| compound | symmetry | theory | nearest neighbours (Mn–Au) [Å] |
|---|---|---|---|
| tetragonal Au3Mn2 | #139 | r²SCAN | 2.76 |